Calculations on NaBeP (P4/nmm, tetragonal) (element: P) with r2SCAN-L yield an average ³¹P isotropic shielding of 673 ppm and a spread of ³¹P isotropic shieldings across sites of 0 ppm.
With r2SCAN, from the Fermi surface, we obtain for ThRu3Si2 (P63/mcm, hexagonal) an average plasma frequency ω_p of 4.35 eV.
With Meep, on r2SCAN with the gap of HSE06, we obtain for KBa11Ru3OsH24O3F (Pm, monoclinic) (gap: HSE06, wavelength: 193, period: 100, width: 30, height: 135) an extinction ratio of the wire-grid polariser at a wavelength of 193 nm of 41.5 dB and a TM transmittance of the wire-grid polarizer at 193 nm of 32 %.
With r²SCAN, we obtain for CaNb2O6 (P-3, trigonal) an electronic part of the relative permittivity (ε_el) of 4.16, a lowest zone-centre optical mode frequency of 128 cm⁻¹, a maximum zone-center phonon frequency with LO-TO splitting of 798 cm⁻¹, a frequency of the softest polar mode of 187 cm⁻¹ and a static birefringence Δn(0) of 2.26.
Calculations on Fe2Cr2As2O9 (Pbam, orthorhombic) with r2SCAN+U yield a theoretical band-gap energy of 2.07 eV.
Calculations on PdPtP4 (P21/c, monoclinic) with r²SCAN yield a cell volume per atom of 15.7 Å^3/atom.
Calculations on LiAl3Si6 (Cmmm, orthorhombic) with time-dependent r2SCAN yield a main EELS peak energy (TDDFT) of 16.3 eV.
Calculations on the (0 1 0) face of Na2CaCrRe2B9P15 (Cm, monoclinic) (spin polarization neglected) with r²SCAN yield a surface energy of 1.92 J/m².
Calculations on Ca2(O2)F2 (P-1) with HSE yield a theoretical band-gap energy of 5.57 eV.
Calculations on BeSi2CN2 (I-4m2, tetragonal) with r2SCAN+rVV10 yield a compression modulus of 240 GPa.
Calculations on LaSc2CrTe6 (Cmc21) with HSE yield a cell volume per atom of 33.3 Å^3/atom.
With DD-r2SCANH with spin-orbit coupling, we obtain for Zn(OH)2·H2O (P31c, trigonal) a theoretical band-gap energy of 8.43 eV.
Calculations on DyCoGa5 (P4/mmm, tetragonal) with r²SCAN (remark: 4f moments left out) yield a magnetic moment of 0.00 μB per atom.
With r²SCAN, we obtain for antifluorite Mg2Si (temperature: 300) a c-axis lattice thermal conductivity at 300 K from the Boltzmann transport equation with r2SCAN of 12.44 W/m-K. Experimentally, it has a thermal conductivity of 7.78 W/(m K) (300 K).
With r²SCAN, we obtain for La6Mg23Bi (Fm-3m) an enthalpy of formation of -0.21 eV per atom.
With r2SCAN+rVV10, we obtain for the (041) surface of Cu2PaTe3 (Cmcm) (remark: perhaps lowered by a distortion) a surface energy of 0.64 J/m².
With HSE, we obtain for rock salt LuN (temperature: 300) a κ_L along c at 300 K (HSE06, phonon BTE) of 30.40 W/m-K.
Calculations on Li4TeO5 (I4/m, tetragonal) with r²SCAN yield a magnetic moment of 0.00 μB per atom.
With r²SCAN, we obtain for TaNbC2 (P63/mmc, hexagonal) a ρ of 11.07 g/cm3, an energy above the lowest-energy combination of other phases of 13 meV/atom, an atomisation energy per atom of 8.08 eV per atom and an electronic density of states at the Fermi level N(E_F) of 0.22 per eV per atom.
Calculations on YHg2 (P-62m) with GGA-PBEsol yield a theoretical band-gap energy of 0.00 eV.
Calculations on Sr2Ga (Pnma, orthorhombic) with r²SCAN yield an enthalpy of formation of -0.31 eV per atom.
Calculations on Cu4Ti3O8 (R-3m, rhombohedral) with r2SCAN+U yield a compression modulus of 141 GPa.
With r2SCAN+U, we obtain for VO(AsO4) (C2) a ρ of 4.00 g/cm3 and an energy above the lowest-energy combination of other phases of 13 meV/atom.
Calculations on the (1 0 0) face of Na5(CN2)2(N3) (I4/mmm, tetragonal) with r²SCAN yield a surface energy of 0.58 J/m².
Calculations on YTaPt2Sn2 (I-42d, tetragonal) (compare: mixture) with DFT-LDA yield a LDA-calculated energy gap of 1.16 eV.
With r2SCAN+rVV10, we obtain for KAl2GeAs (P3m1, trigonal) a G-modulus of 32 GPa and a tensile modulus of 78 GPa.
Calculations on IrPtP3S (P21, monoclinic) with r²SCAN yield a compression modulus of 196 GPa.
Calculations on In3Sn3RuSi2AsO8 (R3, rhombohedral) with r2SCAN, on the structure from r2SCANh, of the electrons alone, at long wavelengths yield a refractive index from the r2SCAN meta-GGA of 2.850 and a birefringence Δn (r2SCAN) of 0.040.
Calculations on PdF2-type MgF2 with r²SCAN yield a compression modulus of 116 GPa. In experiments on it, the bulk modulus is 123 GPa (PdF2 type).
With r2SCAN+rVV10, we obtain for In3W2Se7 (P-6, hexagonal) a ρ of 6.83 g/cm3, an energy above the lowest-energy combination of other phases of 28 meV/atom and an atomisation energy per atom of 4.24 eV per atom.
Calculations on the (11-1) surface of Zn2Si2As3P (C2) with r²SCAN yield a surface energy of 0.81 J/m².
Calculations on TeSe (P3221, trigonal) with DD-r2SCANH with spin-orbit coupling yield a smallest vertical gap relative to the band gap E_g, both from DD-r2SCANH of 0.03 eV.